{"formula": "orthorhombic In5P4Sb (010)", "sg": "Imm2, no. 44", "case": "film thickness 10.6 Å", "xc": "sX-LDA", "calculated band gap [eV]": 0.65}
{"formula": "orthorhombic AgCu2PS4", "sg": "Pmn21, no. 31", "xc": "HSE06", "calculated band gap [eV]": 2.57}
{"formula": "cubic niobium monoboride", "sg": "Fm-3m, no. 225", "experimental value": "NbB (B_f, Cmcm): band gap = 0 eV (a metal, no gap)", "xc": "HSE06", "calculated band gap [eV]": 0.00}
{"formula": "orthorhombic Fr4RbBr5 (100)", "sg": "Immm, no. 71", "case": "film thickness 10.2 Å", "xc": "r2SCAN", "calculated band gap [eV]": 4.18}
{"formula": "InGa2AlAs4", "sg": "C2", "xc": "r2SCAN+rVV10", "calculated band gap [eV]": 1.16}
{"formula": "tetragonal Au2CuIn", "sg": "I4/mmm, no. 139", "xc": "PBEsol", "calculated band gap [eV]": 0.00}
{"formula": "orthorhombic MgHfSb", "sg": "Fmmm, no. 69", "xc": "BLYP", "calculated band gap [eV]": 0.00}
{"formula": "GaAl4As4Sb", "sg": "I-4m2", "case": "(100) surface, 4.1 Å film", "xc": "HSE06", "calculated band gap [eV]": 2.04}
{"formula": "triclinic Fe3In2Si3", "sg": "P-1, no. 2", "xc": "PBEsol", "remark": "doubtful: the gap is so narrow that the bands may be crossed or inverted", "calculated band gap [eV]": 0.08}
{"formula": "tetragonal Ti6MoW3Rh2", "sg": "I4mm, no. 107", "xc": "SG4", "calculated band gap [eV]": 0.00}
{"formula": "orthorhombic Ti3GaC", "sg": "Cmcm, no. 63", "xc": "r2SCAN", "calculated band gap [eV]": 0.00}
{"formula": "CaCoNiSi2", "sg": "I-4m2", "case": "(100) surface, 7.7 Å film", "xc": "PBEsol", "calculated band gap [eV]": 0.00}